{"compound": "Cu5Ni2Al", "space_group": "C2/m", "method": "PBEsol", "atomic volume [Å³ per atom]": 11}
{"compound": "In8B2AsPSb8", "space_group": "C222", "method": "r2SCAN", "atomic volume [Å³ per atom]": 30}